Simulation summary

orthorhombic Ni8Cu3ZnGa2Ge5 in Amm2, No. 38 was studied in DFT (r2SCAN), where its magnetic moment equals 0.00 μB per atom.
tetragonal silver magnesium cadmium telluride AgMg8Cd7Te16 in P-4, No. 81 was studied in DFT (r2SCAN), where its theoretical band gap equals 0.00 eV.
Within r2SCAN+U, triclinic BaAg23CdNi7F48 in P-1, No. 2 is found to have a volume of 13.8 Å³ per atom.
Within DFT (r2SCAN), tetragonal intermetallic CaAu5Al in I-4m2, No. 119 is found to have a formation energy of -0.52 eV per atom.
Within r2SCAN+rVV10, monoclinic niobium vanadium oxide Nb5V7O30 in P2, No. 3 is found to have a shear modulus of 45 GPa and a Young's modulus of 103 GPa.
Within hybrid DFT (HSE06), monoclinic Li2TiSnO2(AsO4)2 in P21/m, No. 11 is found to have a theoretical band gap of 4.74 eV.
Within DFT (r2SCAN), orthorhombic NdCoO3 (100) in Pnma, No. 62 (NM calculation) is found to have a surface energy of 1.69 J/m².
Within DFT (r2SCAN), the (101) surface of TaCoSi in Pnma (no spin) is found to have a surface energy of 3.05 J/m².
Within DFT (r2SCAN), monoclinic yttrium beryllium boride YBe2B13 in C2/m, No. 12 is found to have a bulk modulus of 193 GPa.
Within DFT (r2SCAN), monoclinic TiSi5O12 in C2, No. 5 is found to have a Young's modulus of 74 GPa.
monoclinic Li2SrCaCuPN4 in P21, No. 4 was studied in an estimate of Ce³⁺'s light (r2SCAN+U ΔSCF and a learned potential's force constants, scaled to measurement), where its estimated energy of Ce³⁺'s 5d-4f emission equals 1.20 eV.
tetragonal ytterbium nickel arsenide YbNi2As2 in P4/nmm, No. 129 was studied in DFT (r2SCAN), where its density equals 9.23 g/cm³, its energy above competing phases equals -16 meV/atom, its cohesive energy equals 4.20 eV/atom and its states at Fermi level equals 0.74 per eV per atom.
Within r2SCAN+rVV10, a neutral missing nitrogen atom in tetragonal calcium indium nitride CaInN in P4/nmm, No. 129 (N-rich) is found to have a formation energy of 0.64 eV.
tetragonal CsBaRu2Ir2As4 in P-4m2, No. 115 was studied in DFT (r2SCAN), where its bulk modulus equals 67 GPa.
Within r2SCAN+rVV10, hexagonal CsTi12B6O6N6 in P-62m, No. 189 is found to have a density of 4.49 g/cm³, a cohesive energy of 6.73 eV/atom and a states at Fermi level of 0.217 per eV per atom.
The (100) surface of LiMg2Ni in Fm-3m (no spin) was studied in DFT (r2SCAN), where its surface energy equals 1.00 J/m².
Within r2SCAN+rVV10, tetragonal Mg8MoCd7Sn16As32 (001) in P-4, No. 81 is found to have a surface energy of 0.81 J/m².
The (10-17) surface of TlBa4InTa2O12 in R-3 was studied in DFT (r2SCAN), where its ionization energy equals 4.91 eV.
Within DFT (r2SCAN), trigonal RbZr2Ir3Pd2Al2As2 in P-3m1, No. 164 is found to have a formation energy of -0.93 eV per atom.
The (113) surface of Ga4BN5 in P-4m2 was studied in DFT (r2SCAN), where its surface energy equals 2.22 J/m².
orthorhombic MnSiN2 (100) in Pna21, No. 33 was studied in DFT (r2SCAN), where its surface energy equals 1.95 J/m².
Within DFT (r2SCAN), tetragonal Mg4CuZn4AlSi10P20 in I-4, No. 82 is found to have a density of 2.86 g/cm³, an energy above competing phases of 23 meV/atom and a cohesive energy of 3.80 eV/atom.
orthorhombic intermetallic MoNiBi4 in P21212, No. 18 was studied in r2SCAN+rVV10, where its density equals 10.96 g/cm³, its energy above competing phases equals 280 meV/atom, its cohesive energy equals 3.25 eV/atom and its states at Fermi level equals 0.49 per eV per atom.
monoclinic Ge3Se4S in C2/m, No. 12 was studied in r2SCAN+rVV10, where its volume equals 26.6 Å³ per atom.
tetragonal barium yttrium oxide Ba3Y2O6 in I4/mmm, No. 139 was studied in hybrid DFT (HSE06), where its theoretical least direct gap equals 3.99 eV and its theoretical band gap with spin-orbit coupling equals 3.99 eV.
Within DFT (r2SCAN), rhombohedral gallium titanium nitride Ga2Ti4N3 (01-15) in R-3m, No. 166 is found to have a surface energy of 1.69 J/m².
Within r2SCAN+rVV10, orthorhombic cesium sodium arsenide Cs2NaAs in Cmcm, No. 63 is found to have a formation energy of -0.48 eV per atom.
Within DFT (r2SCAN), monoclinic magnesium cadmium zinc arsenide MgCdZnAs2 in P21/m, No. 11 is found to have a volume of 20.7 Å³ per atom.
Within DFT (r2SCAN), hydrogen in an interstitial position in cubic intermetallic HfMnRh2 in Fm-3m, No. 225 is found to have a change of the cell's net moment with one H atom added of -0.02 μB and a net moment lost on adding one H atom of 0.02 μB.
monoclinic intermetallic HfMo7 (11-1) in C2/m, No. 12 was studied in DFT (r2SCAN), where its work function equals 3.97 eV.
cubic intermetallic Ni6IrCu in Fm-3m, No. 225 was studied in DFT (r2SCAN), where its bulk modulus equals 220 GPa.
hexagonal lithium calcium oxide Li2CaO2 in P63/mmc, No. 194 was studied in DFT (r2SCAN), where its magnetic moment equals 0.00 μB per atom.